Computed values

HSE06 (relaxed in HSE06) + transition-state theory with r2SCAN prefactors run on H interstitial in amorphous In-Ga-Zn-O (In:Ga:Zn = 1:4:1) (remark: a learned potential made the glass; the activation energy is too high, to judge by measurements) finished: σEa of the defect diffusion coefficient over samples, charge +1, 100 to 400 °C = 0.15 eV